First-principles data

Calculations on Ba3FeRhO6 in No. 167 with r2SCAN+U yield a splitting between the top valence band and the next same-spin band of 0.00 eV.
Calculations on Pb(SH)2 in No. 6 with DFT-HSE06 yield a theoretical direct band gap of 2.15 eV, a theoretical band gap with SOC of 1.40 eV and a theoretical direct band gap with SOC of 1.55 eV.
Calculations on Ce4Ga2O4S5 in No. 1 with DFT-r2SCAN yield a magnetization of 0.083 T and a Fermi-level spin polarization of 100 %.
With DFT-r2SCAN, we obtain for Fe4RhAl5 in No. 47 a highest spin moment in any atom-centred sphere of 2.18 Bohr magnetons.
Calculations on C11H11NO3 in No. 2 with r2SCAN+rVV10 yield a formation enthalpy of -0.3 eV/atom.
With DFT-r2SCAN, we obtain for Zr6SiBi2 in No. 189 a D(EF) of 0.35 per eV per atom.
Calculations on Ti5H6 in No. 71 with DFT-r2SCAN yield an average interband dielectric loss factor ε″ over the 800–2500 nm band of 33.
With DFT-r2SCAN, we obtain for YAgGa3 in I-4m2 an ε2^inter(3 eV) of 21 and an ε2^inter(5 eV) of 7.5.
Calculations on Ti4SiC2Sb in P-6m2 with DFT-r2SCAN yield a maximum ρλ over the transport axes of 20.0 ×10⁻¹⁶ Ω m².
Calculations on Y2AgAu6 in No. 12 with DFT-r2SCAN yield an ε2^inter(3 eV) of 9.2 and an ε2^inter(5 eV) of 6.4.
Calculations on La6Sb2TeSe3 in No. 12 with DFT-HSE06 yield a theoretical band gap with SOC of 0.00 eV.
With DFT-HSE06, we obtain for NaSnN in No. 186 a theoretical electronic band gap of 1.8 eV.
With r2SCAN+rVV10, we obtain for Nb4OTe9I4 in C2/c a conduction-band density-of-states effective mass of 3.8 m_0, a conduction-band effective DOS at room temperature of 1.9e+20 cm⁻³, a gap to the next-higher conduction band of 0.00 eV, a mh* of 1.1 m_0, a mdh* of 2.0 m_0 and a NV (300 K) of 7.2e+19 cm⁻³.
Calculations on MgGaON in No. 29 with DFT-r2SCAN yield a pressure derivative of the band gap of 34.8 meV/GPa, a theoretical change in band gap per unit volumetric strain of -5.36 eV, a theoretical direct band gap deformation potential ∂Eg,dir/∂ln V of -5.48 eV and a bulk modulus of 154 GPa.
With DFT-r2SCAN, we obtain for Ba2SnN2 in No. 64 a volume-specific absorption cross-section σ_abs/V of a small sphere in H₂O (400–700 nm) of 7.6 μm²/μm³ and a volume-specific absorption cross-section σ_abs/V of a small sphere in H₂O (700–1350 nm) of 6.2 μm²/μm³.
Calculations on MgIn6Cl8 in No. 148 with r2SCAN+rVV10 shifted to the HSE06 gap yield a refractive index in the long-wavelength limit of 2.22, an electronic dielectric constant of 4.95, an index of refraction at 589 nm of 2.40, a long-wavelength birefringence of 0.069, a birefringence value (Δn) at λ = 589 nm of 0.136 and an Abbe value of 8.1.
With DFT-r2SCAN, we obtain for K2TiO2S in No. 15 a mean net atomic charge of K from Bader analysis of 0.83 e, a mean net atomic charge of Ti from Bader analysis of 2.14 e, a mean net atomic charge of O from Bader analysis of -1.26 e and a mean net atomic charge of S from Bader analysis of -1.28 e.
With DFT-r2SCAN, we obtain for Zr4ZnIn in No. 12 an ε2^inter(0.5 eV) of 67, an ε2^inter(0.75 eV) of 53, an ε2^inter(1 eV) of 36, an ε2^inter(1.25 eV) of 32, an ε2^inter(1.5 eV) of 25 and an ε2^inter(2 eV) of 19.
Calculations on CaLaAuTe3 in No. 63 with DFT-HSE06 yield a theoretical direct band gap of 1.42 eV, a theoretical band gap with SOC of 1.09 eV and a theoretical direct band gap with SOC of 1.23 eV.
With DFT-r2SCAN, we obtain for ScFe4Zn8 in No. 139 a ⟨V_Bader⟩(Sc) of 12.1 Å^3, a ⟨V_Bader⟩(Fe) of 13.4 Å^3 and a ⟨V_Bader⟩(Zn) of 14.9 Å^3.
Calculations on CsYBe2Cl8 in R-3 with r2SCAN+rVV10 yield an energy above the ground-state hull of 28 meV per atom, a cohesive energy per atom of 4.11 eV/atom and a density of 2.88 g/cc.
With DFT-r2SCAN, we obtain for Zr2MnRu in No. 123 a formation enthalpy of -0.3 eV/atom.
With DFT-r2SCAN, we obtain for Rh3IrGe4 in Pm an elastic tensor component C44 of 81.4 GPa, an elastic tensor component C55 of 83.3 GPa, an elastic tensor component C66 of 98.8 GPa, an elastic tensor component C15 of 0.3 GPa, an elastic tensor component C25 of -1.5 GPa and an elastic tensor component C35 of 1.4 GPa.
Calculations on cadmium hexacyanoosmate(II) in No. 162 with DFT-HSE06 yield a theoretical direct band gap of 3.73 eV, a theoretical band gap with SOC of 3.48 eV and a theoretical direct band gap with SOC of 3.48 eV.
Calculations on C16H12O5Zn in P2/c with r2SCAN+rVV10 yield a 3d-projected electron count per Zn site in the occupied bands of 9.9, a centroid of the occupied Zn 3d PDOS (E_VBM = 0) of -4.91 eV, a 1s-projected electron count per H site in the occupied bands of 0.6, a centroid of the occupied H 1s PDOS (E_VBM = 0) of -6.23 eV, a 2p-projected electron count per C site in the occupied bands of 2.7 and a centroid of the occupied C 2p PDOS (E_VBM = 0) of -5.02 eV.
Calculations on Na3Co(AsO4)(CO3) in No. 4 with DFT-HSE06 yield a largest absolute integrated magnetization in any Co atomic sphere of 2.62 Bohr magnetons.
Calculations on Pd7Te4 in P21212 with DFT-r2SCAN yield a partial DOS of Pd 4d states at EF per eV and Pd atom of 0.35, a partial DOS of Te 5s states at EF per eV and Te atom of 0.037 and a partial DOS of Te 5p states at EF per eV and Te atom of 0.47.
With r2SCAN+U, we obtain for SrCu2(TeO3)2Cl2 in No. 4 a magnetic ordering (Curie) temperature of 15 K, a mean-field ordering temperature of 45 K, a paramagnetic Curie–Weiss temperature of -50 K and an energy width of the spin-wave spectrum of 22 meV.
Calculations on NaAs in No. 19 with r2SCAN shifted to the HSE06 gap yield a refractive index na at 589 nm of 3.71, a real part of the refractive index for E ∥ b at 589 nm of 3.36 and a c-axis refractive index at 589 nm of 3.61.
With r2SCAN+rVV10, we obtain for Au3Se5 in No. 1 an electronic density of states N(EF) with SO coupling of 0.07 per eV per atom.
With DFT-r2SCAN, we obtain for VPt in No. 51 an electronic density of states N(EF) with SO coupling of 0.67 per eV per atom and an E_coh with spin-orbit coupling of 5.53 eV/atom.
Calculations on Mg3IrCu2In3 in No. 189 with DFT-r2SCAN yield an unscreened free-electron (Drude) plasma energy of 5.04 eV, a minimum Drude plasma frequency over polarization directions of 4.29 eV, a lowest plasmon energy ħω_pl of 12.57 eV, a localised surface plasmon Q factor (−ε1/ε2) for 633 nm light of 0.64, a fraction of incident sunlight absorbed by an opaque specimen of 29 % and a visible light transmittance of a 10 nm film of 21 %.